First-principles data

Q: What does PET-MAD, by classical dynamics at 300 K give for cubic NiP2 (Pa-3) (temperature: 1600)?
A: The coefficient of linear thermal expansion (CLTE) at room temperature from MD simulations using a universal machine-learning potential is 7.1 ppm/K.

Task: estimate the PET-MAD, by classical dynamics at 300 K result for HfCu₂Si₂ (I4/mmm, tetragonal) (temperature: 1600).
Answer: coefficient of linear thermal expansion (CLTE) at room temperature from MD simulations using a universal machine-learning potential 13.0 ppm/K

Q: What does PET-MAD, by classical dynamics at 300 K give for Zr₃O₃N₂ (P-1, triclinic) (temperature: 1200)?
A: The coefficient of linear thermal expansion (CLTE) at room temperature from MD simulations using a universal machine-learning potential is 6.8 ppm/K.

Task: estimate the PET-MAD, by classical dynamics at 300 K result for PtCuBe2 (Fm-3m) (temperature: 1600).
Answer: coefficient of linear thermal expansion (CLTE) at room temperature from MD simulations using a universal machine-learning potential 16.2 ppm/K